formula & method & net change in energy since the start [eV] \\
\hline
Si: the Si(001) surface with 1 C, 3 O and 2 H added, structure ecd5b0 & DFT-r2SCAN & -5.92 \\